First-principles data

* gallium aluminum antimonide Ga2AlSb3 [Imm2, #44], (100) facet, 6.6 Å film: HSE06@PBE electron affinity (EA) 4.34 eV
* Nb6AlGa [Pm-3]: AM05 N(E) within ~0.4 eV of EF 1.264 states/eV per atom